Simulation summary

The reaction AlBr* + F* + SiBr4(g) → AlBr2* + SiFBr3(g) at a top Al atom (originally bonded to 2 O and 2 F) on amorphous Al2O3 (7.2 F nm⁻²) (1.11 nm² supercell) was studied in r²SCAN+rVV10 (remark: not checked against measurements; a state may be metastable; one patch of a glass that a learned potential made; the surface is metastable, as it has a lower form), where its reaction energy of the ligand's uptake equals -0.14 eV.